First-principles data

According to DFT-r2SCAN, a (001)-oriented surface of Pt2AuZn6 in C2/m (15.7 Å film) has a N(E) within ~0.2 eV of E_F of 0.220 states/eV per atom.
At the DFT-r2SCAN level, the (010) surface of Au7Ag5 in C2/m (8.6 Å film) (remark: doubtful) shows a N(E) within ~0.2 eV of E_F of 0.326 states/eV per atom.
At the r2SCAN+rVV10 level, V2Al3 in P4/m shows a N(E) within ~0.2 eV of E_F of 0.630 states/eV per atom.
According to vdW-DF, a (001)-oriented surface of CoGa2 in Cmcm (12.1 Å film) has a N(E) within ~0.2 eV of E_F of 0.557 states/eV per atom.